Simulation summary

Task: estimate the transition-state theory on HSE06-D3(BJ)//r²SCAN+rVV10 result for RuO4 adsorbed on a full inhibitor layer of (dimethylamino)dimethyl(octyl)silane (bound by SiMe2(nOct)(NMe2) + H* → SiC10H23* + C2H7N; 2.8 per nm²) on amorphous SiO$_2$ surface bearing 4.1 OH groups per nm² (at a gas pressure of 10 Pa, in a 1.45 nm² simulation cell) (remark: not checked against measurements; one patch of a glass that a learned potential made; the slab has a lower form; with estimated vibrations).
Answer: log10 of the equilibrium fractional coverage of the molecular (non-dissociated) precursor state at 250 °C, ignoring its reactions -6.2

Q: What does rev-vdW-DF2//r²SCAN+rVV10 give for the reaction Hf(NMe2)4 → Hf(NMe2)3* + NMe2* (Hf(NMe2)4 = tetrakis(dimethylamido)hafnium) at a full inhibitor layer of octylphosphonic acid (bound by OctPO3H2 → PC8H18O3* + ½ H2; 5.4 per nm²), less one molecule per cell, on clean W(110) surface (1.48 nm² of surface per supercell) (remark: not checked against measurements; a surface atom is drawn up, over an unknown barrier; from a constrained structure, not a true saddle; the inhibitors move aside, over an unknown barrier; the reference layer relaxed to a lower form)?
A: The transition-state energy relative to the separated reactants is 9.90 eV, the surface reaction barrier starting from the adsorbed state is 10.38 eV and the shift of the transition-state energy by the inhibitor, inhibited less uninhibited surface, each at its best site is 12.90 eV.

Q: What does optB88-vdW//r²SCAN+rVV10 give for the reaction Mo(CO)6 → Mo(CO)5* + CO* at a full inhibitor layer of pivalic acid (bound by tBuCOOH → C5H9O2* + ½ H2; 3.9 per nm²), less one molecule per cell, on bare TiN(100) surface (1.78 nm² of surface per supercell) (remark: not checked against measurements; its electronic state is in doubt)?
A: The surface reaction barrier starting from the adsorbed state is 2.87 eV and the reaction energy to the adsorbed products, relative to the separated reactants is 0.11 eV.

Q: What does r²SCAN+rVV10 give for the reaction MoCl5 → MoCl4* + Cl* at a full inhibitor layer of butanethiol (bound by BuSH → C4H9S* + H*; 4.4 per nm²) on pristine NiSi(010) in the Pnma setting, where b is the smallest lattice parameter (1.13 nm² of surface per supercell) (remark: not checked against measurements; other bonds change too; the slab has a lower form)?
A: The reaction energy to the adsorbed products, relative to the separated reactants is -0.89 eV.

Task: estimate the transition-state theory on optB88-vdW//r²SCAN+rVV10 result for the reaction [C6H5N]H* + Hf(NMe2)4 → [C6H5N]Hf(NMe2)3* + HNMe2 (Hf(NMe2)4 = tetrakis(dimethylamido)hafnium) at a full inhibitor layer of aniline (bound by aniline → C6H6N* + ½ H2; 3.7 per nm²), less one molecule per cell, on clean Cu(110) surface (at a gas pressure of 10 Pa, in a 1.08 nm² simulation cell) (remark: not checked against measurements; with estimated vibrations).
Answer: log10(net TOF / s⁻¹) at 150 °C, without competing reactions 1.5, log10(net TOF / s⁻¹) at 250 °C, without competing reactions 0.2 and log10(net TOF / s⁻¹) at 350 °C, without competing reactions -0.7

Q: What does rev-vdW-DF2//r²SCAN+rVV10 give for an inhibitor layer of benzenethiol (bound by PhSH → C6H5S* + ½ H2) on clean Ru(0001) surface (1.57 nm² of surface per supercell) (remark: r2SCAN+rVV10 missed its lab check on layers' densities and losses)?
A: The reaction energy per molecule for raising the grafting density from 0 to 0.6 nm⁻² is -4.14 eV.

Q: What does r²SCAN+rVV10 give for the reaction C4H10O3P* + H* → C4H10 + HO3P* at a full inhibitor layer of butylphosphonic acid (bound by BuPO3H2 + OH* → PC4H10O3* + H2O; 1.4 per nm²) on a-WO$_3$ surface (4.1 OH nm⁻²) representing the native oxide of tungsten (1.46 nm² of surface per supercell) (remark: one patch of a glass that a learned potential made)?
A: The Bader charge on the reacting O atom in the transition state is -0.95 e, the Bader charge on the reacting H atom in the transition state is 0.35 e, the Bader charge on the reacting C atom in the transition state is -0.73 e and the Bader charge on the reacting P atom in the transition state is 3.62 e.

Task: estimate the transition-state theory on ωB97M-V//r²SCAN+rVV10 result for the reaction N-[C6H12BO2]* + HfCl4 → N-HfCl3* + [C6H12BO2]Cl at a full inhibitor layer of pinacolborane (bound by HBpin + H* → BC6H12O2* + H2; 1.7 per nm²) on amorphous Si3N4 with 4.3 NH2 and 4.3 NH per nm² (1.16 nm² cell, gas at 10 Pa) (remark: not checked against measurements; an unconfirmed saddle; its edge-sharing tetrahedra may be unusually reactive; one patch of a glass that a learned potential made; the slab has a lower form; with estimated vibrations).
Answer: log10(net TOF / s⁻¹) at 150 °C, without competing reactions -8.3, log10(net TOF / s⁻¹) at 250 °C, without competing reactions -4.2 and log10(net TOF / s⁻¹) at 350 °C, without competing reactions -1.4

Q: What does transition-state theory on rev-vdW-DF2//r²SCAN+rVV10 give for the reaction Ru(EtCp)2 → C14H17Ru* + H* (by C-H scission, on the surface's metal atoms; Ru(EtCp)2 = bis(ethylcyclopentadienyl)ruthenium) on O-precovered Mo(110) (θ = 0.5 ML, threefold hollows, 2×1 structure) (at a gas pressure of 10 Pa, in a 1.12 nm² simulation cell) (remark: this method missed its lab check on sticking probabilities)?
A: The Arrhenius activation energy at 250 °C, relative to the adsorbed state is 0.57 eV, the decadic logarithm of the rate coefficient in s⁻¹ for reaction out of the adsorbed state at 250 °C is 7.1, the common logarithm of the rate coefficient for the reverse process (per second) at 250 °C is 5.8 and the decadic logarithm of the reaction probability per incident molecule at 250 °C is -2.2.

Task: estimate the transition-state theory on r²SCAN+rVV10 result for the reaction Mo(cht)(CO)3 → C10H7MoO3* + H* (by C-H scission, on the surface's metal atoms; Mo(cht)(CO)3 = tricarbonyl(cycloheptatriene)molybdenum) on bare cubic TaN(100), distorted (1.54 nm² cell, gas at 10 Pa) (remark: this method missed its lab check on sticking probabilities; a structure isn't fully relaxed; assumes that the H is carried off; its electronic state is in doubt; the adsorbed molecule has a nearly broken bond; the ideal slab's distortion is peculiar to this cell).
Answer: log10(net TOF / s⁻¹) at 150 °C, without competing reactions 3.4, log10(net TOF / s⁻¹) at 250 °C, without competing reactions 4.1, log10(net TOF / s⁻¹) at 350 °C, without competing reactions 4.1 and log10(net TOF / s⁻¹) at 450 °C, without competing reactions 4.1

Q: What does transition-state theory on optB88-vdW//r²SCAN+rVV10 give for the reaction Ge-H* + Ru(EtCp)2 → Ge-Ru(EtCp)* + EtCpH (Ru(EtCp)2 = bis(ethylcyclopentadienyl)ruthenium) on Si$_{0.5}$Ge$_{0.5}$(100) with OH on each dimer's Si and H on its Ge, on alternate sides of the row (at a gas pressure of 10 Pa, in a 1.22 nm² simulation cell) (remark: r2SCAN+rVV10 missed its lab check on sticking probabilities; a lower path may exist; crowded by its periodic images; one random arrangement of the alloy)?
A: The log10(net TOF / s⁻¹) at 150 °C, without competing reactions is -11.5, the log10(net TOF / s⁻¹) at 250 °C, without competing reactions is -9.3, the log10(net TOF / s⁻¹) at 350 °C, without competing reactions is -7.8 and the log10(net TOF / s⁻¹) at 450 °C, without competing reactions is -6.8.

Task: estimate the r²SCAN+rVV10 result for methoxo(methyl)bis(methylcyclopentadienyl)hafnium adsorbed on bare amorphous HfO2 (1.19 nm² cell) (remark: crowded by its periodic images; one patch of a glass that a learned potential made; the adsorbed molecule has a nearly broken bond).
Answer: difference in cell dipole moment, after minus before adsorption (positive if its positive end points outward) 0.29 e Å, adsorption-energy ZPE correction 0.04 eV and harmonic adsorption entropy at 250 °C and 1 bar -239 J/(mol K)

Task: estimate the optB88-vdW//r²SCAN+rVV10 result for the reaction HfCp(NMe2)3 → Hf(C5H5)(NMe2)2* + NMe2* (HfCp(NMe2)3 = (cyclopentadienyl)tris(dimethylamido)hafnium) on bare Pt(111) (1.07 nm² cell) (remark: r2SCAN+rVV10 missed its lab check on barriers; crowded by its periodic images; its electronic state is in doubt; other bonds change too; the saddle covers only part of the step; the saddle may be that of another motion).
Answer: surface reaction barrier starting from the adsorbed state 0.44 eV and transition-state energy relative to the separated reactants -2.25 eV

Q: What does transition-state theory on r²SCAN+rVV10 give for the reaction [C7H5O2]* + MoCl5 → Cl* + [C7H5O2]MoCl4* at a full inhibitor layer of benzoic acid (bound by PhCOOH + OH* → C7H5O2* + H2O; 4.5 per nm²), less one molecule per cell, on amorphous Al2O3 with 7.2 OH per nm² (1.11 nm² cell, gas at 10 Pa) (remark: not checked against measurements; a chelated product may be lower; a product has no bond to the surface, and might desorb; from a constrained structure, not a true saddle; one patch of a glass that a learned potential made; other bonds change too; the product can fall back, so it assumes a further step that takes 1 s; the slab has a lower form; with estimated vibrations)?
A: The log10(net TOF / s⁻¹) at 250 °C, without competing reactions is -17.1, the log10(net TOF / s⁻¹) at 400 °C, without competing reactions is -16.4 and the log10(net TOF / s⁻¹) at 550 °C, without competing reactions is -15.9.

Q: What does transition-state theory on rev-vdW-DF2//r²SCAN+rVV10 give for the reaction Ru(tmm)(CO)3 → C7H5O3Ru* + H* (by C-H scission; Ru(tmm)(CO)3 = tricarbonyl(trimethylenemethane)ruthenium) on bare Ta(110) (1.23 nm² cell, gas at 10 Pa) (remark: this method missed its lab check on sticking probabilities)?
A: The common logarithm of the rate coefficient for the reverse process (per second) at 250 °C is 2.7 and the decadic logarithm of the reaction probability per incident molecule at 250 °C is 0.0.

Task: estimate the rev-vdW-DF2//r²SCAN+rVV10 result for the reaction [C4H9O3P]H* + MoCl5 → [C4H9O3P]MoCl4* + HCl at a full inhibitor layer of butylphosphonic acid (bound by BuPO3H2 → PC4H10O3* + ½ H2; 5.4 per nm²) on clean Co(0001) surface (1.47 nm² of surface per supercell) (remark: not checked against measurements; from a constrained structure, not a true saddle).
Answer: transition-state energy relative to the separated reactants 4.46 eV

Task: estimate the transition-state theory on rev-vdW-DF2//r²SCAN+rVV10 result for the reaction O-H* + HfCp(NMe2)3 → O-Hf(NMe2)3* + CpH (HfCp(NMe2)3 = (cyclopentadienyl)tris(dimethylamido)hafnium) on wurtzite CoO(0001) with 5.7 bridging OH per nm² (a model of cobalt's native oxide) (1.40 nm² cell, gas at 10 Pa) (remark: this method missed its lab check on sticking probabilities; a higher saddle may lie on the way; a lower path may exist; includes a rearrangement of the surface; this method nearly closes the oxide's gap; with estimated vibrations).
Answer: decadic logarithm of the rate coefficient in s⁻¹ for reaction out of the adsorbed state at 250 °C 5.1

Task: estimate the transition-state theory on rev-vdW-DF2//r²SCAN+rVV10 result for the reaction N-H* + HfCp(NMe2)3 → N-Hf(C5H5)(NMe2)2* + HNMe2 (HfCp(NMe2)3 = (cyclopentadienyl)tris(dimethylamido)hafnium) on Si(100)(2×1) saturated with one NH$_2$/H pair per dimer (all NH$_2$ on one side of the row) (at a gas pressure of 10 Pa, in a 1.18 nm² simulation cell) (remark: this method missed its lab check on sticking probabilities).
Answer: Arrhenius activation energy at 250 °C, relative to the adsorbed state 0.47 eV, decadic logarithm of the rate coefficient in s⁻¹ for reaction out of the adsorbed state at 250 °C 5.9, common logarithm of the rate coefficient for the reverse process (per second) at 250 °C 9.1 and decadic logarithm of the reaction probability per incident molecule at 250 °C -8.1

Task: estimate the optB88-vdW//r²SCAN+rVV10 result for the reaction Ru(chd)(CO)3 → Ru(chd)(CO)2* + CO* (Ru(chd)(CO)3 = tricarbonyl(1,3-cyclohexadiene)ruthenium) on disordered RuO2 layer on Ru(0001), with 3.8 OH per nm² (a model of ruthenium's native oxide) (1.57 nm² cell) (remark: not checked against measurements; its electronic state is in doubt; one patch of a glass that a learned potential made).
Answer: reaction energy to the adsorbed products, relative to the separated reactants -0.92 eV